Computed values

We ran LDA on r2SCAN+rVV10 geometries on a wurtzite AlN(0001) capacitor with short-circuited Pt(111) electrodes (8 cation planes thick, fcc Pt strained to fit the film, abrupt single-domain model, with 1 N added for each outermost cation at its top interface) (remark: not checked against measurements; an electrode reconstructed) and found that its difference in average electron barrier height of the two interfaces (polarization up minus down) is -0.82 eV and its ΔE (Pup state minus P_down state) is -1.12 J/m2. When a shorted capacitor of polar (Pca21) Hf0.5Zr0.5O2 (111) between Pt(111) electrodes (6 cation planes thick, ordered alloy, fcc Pt strained to fit the film, abrupt single-domain model, polarization counted from cubic fluorite, with W in place of all the outermost cations and 1 O added for each outermost cation at its top interface) is calculated with PBEsol on r2SCAN+rVV10 geometries (remark: not checked against measurements; an electrode reconstructed; sensitive to spin), the difference in average electron barrier height of the two interfaces (polarization up minus down) is -0.18 eV.